Calculated properties

Formula	Case	Method	Remark	Result
cyclo[CHCHCHCHCHCHCHCH] adsorbed on Cu(111)	-	rev-vdW-DF2	this method missed its lab check	adsorption energy (negative if bound) -1.81 eV; formation energy (against CH4(g) and H2(g)) 8.76 eV
gas-phase reaction Hf(CH3)2Cp2 + SiH3NHSiH3 → Hf(N(SiH3)2)(CH3)Cp2 + CH4	second reactant: a molecular model of an imide bridge; surface modeled: silicon nitride	ωB97X-D3(BJ)	-	reaction entropy at 298 K and 1 bar -55.6 J/(mol K); zero-point contribution to the reaction enthalpy 3.3 kJ/mol
AlN	N-on-Al antisite defect, in its lowest form at each charge	DD-r2SCAN	not checked against measurements	transition level above valence band (+1/0) 2.73 eV; pressure coefficient of the transition level's height above the valence band (+1/0) -2 meV/GPa; pressure coefficient of the transition level's depth below the conduction band (+1/0) 46 meV/GPa
single interstitial B atom in a-Ta$_{4}$N$_{5}$	relaxed from the largest voids, mean over sites	r2SCAN meta-GGA	a learned potential made the glass	Bader charge of B (at rest) 0.91 e; Bader volume of B (at rest) 7.0 Å³; magnetic moment of B (at rest) 0.0 μB; distance from B to its nearest atom (at rest) 1.45 Å